First-principles data

Hf1 Se6 Ti1 Zr1 in Cm | r2SCAN+rVV10 | calculated electronic band gap: 0.00 eV
zirconium pentatelluride (ZrTe5), two-dimensional crystal | PBE | unit-cell parameter a: 4.047 Å | unit cell dimension b: 13.86 Å | mean nearest-neighbour distance: 2.907 Å | thickness between the outermost atoms: 5.349 Å | average nearest-neighbor distance around Zr (CN = 8): 2.988 Å
Cd1 Ge2 Li2 Sn1 (11-20) surface in R3m, 8.9 Å film | PBEsol | electron work function: 4.05 eV
lanthanum lutetium oxide (LaLuO3) in P3m1, (11-20) face, 5.6 Å film | PBE | calculated electronic band gap: 2.64 eV [lab value: bulk LaLuO3 (perovskite, Pnma): optical gap = 5.6 eV]
CdHgTe2, (11-20) film, about 9 Å thick ({110} on the underlying cubic axes) | HSE06 | calculated electronic band gap: 1.64 eV
cadmium orthosilicate (Cd2SiO4) in Pbam, (0 1 0) face, 4.9 Å film | LDA | E_surf: 1.51 J/m²
Ge2 Sb1 Sc1 Se5 in P3m1 | rev-vdW-DF2 (remark: doubtful) | direction-averaged hole mass mh (harmonic mean): 0.821 m₀
chalcopyrite lithium selenogallate (1 1 0) surface, 4.2 Å film | r2SCAN | E_vac − E_CBM: 3.36 eV
SnPt2S3Se3 in Cm | MACE-MPA-0+D3(BJ) (machine-learned potential) | lowest zone-centre optic mode frequency (negative when imaginary): 58.72 cm^-1
L12 PdAu3 in Pm-3m, neutral interstitial nitrogen atom (N_i), 32-atom cell, Au-rich | RPBE (remark: doubtful: it includes the strain energy of another functional's geometry) | E_form: 3.73 eV
Mg2SnZnO4 in P4/mmm | PBEsol (remark: doubtful: the cell and its end members may not have kept one structure) | enthalpy of mixing ΔH_mix from the Pm-3m end members Mg3ZnO4 and Sn3ZnO4: 189.0 meV atom⁻¹
C3 Ge2 Si5 in C2 | PET-MAD-S 1.6 (machine-learned potential) (remark: without LO-TO splitting) | highest optical phonon frequency at Γ: 713 cm^-1
In2Al3PAs4 in Imm2, (010) surface, 4.1 Å film | PET-OMAD-S+D3(BJ) (machine-learned potential) | E_surf: 0.84 J/m²
niobium digermanide (NbGe2) in P3212, neutral niobium-on-germanium antisite (NbGe), 27-atom cell, Nb-rich | PBEsol | E_form: 0.86 eV
LiAg2 in P-3m1 | PBE | DOS near EF (about ±0.2 eV): 0.288 states/eV per atom | average vF: 10.93 10⁵ m/s
theophrastite (H2NiO2) | r2SCAN+rVV10 | conduction-band effective mass: 1.56 m₀
Mo1 O6 W1 in Pmn21 | r2SCAN | direction-averaged hole mass mh (harmonic mean): 1.738 m₀
In1 N3 Sc1 Y1 in C2/m | PET-OMat-S (machine-learned potential) | formation energy: -1.13 eV/atom
Pt2 S1 Se2 Te1 in P3m1, two-dimensional crystal, 2 layers | vdW-DF-cx | DOS near EF (about ±0.2 eV): 0.252 states/eV per atom
Ta3Nb3C5N in Pm | MACE-MPA-0 (machine-learned potential) (remark: doubtful: the cells may differ in a second way, such as a distortion that only some of them made, so their differences needn't come from the stated change) | enthalpy of mixing ΔH_mix from the Pm end members TaNbN2 and TaNbC2: -6.939 meV atom⁻¹
Al1 Cu2 Ni1 in F-43m | r2SCAN | DOS near EF (about ±0.2 eV): 0.385 states/eV per atom | average vF: 8.384 10⁵ m/s | shear modulus (VRH average): 45.28 GPa | Hill-averaged Young's modulus: 124.7 GPa | second-order elastic constant C11: 175.6 GPa | second-order elastic constant C12: 164.8 GPa
Ag1 W4 in I4/mmm, silver-site indium (InAg), 1 in 5 | PBEsol | unit-cell parameter a: 3.224 Å | c-axis lattice parameter: 15.50 Å | mean distance between the dopant and its 14 nearest neighbours: 2.986 Å | volume change per atom: 0.834 %
Cl1 La5 Sn3 in P63/mcm | r2SCAN | formation energy: -1.23 eV/atom
Al1 As3 In2 in I-4m2, arsenic-site tellurium (TeAs) (next to 2 Al and 2 In), 6.67% Te | r2SCAN | calculated max. energy gap near EF: 0.653 eV | calculated occupied-unoccupied gap: 0.000 eV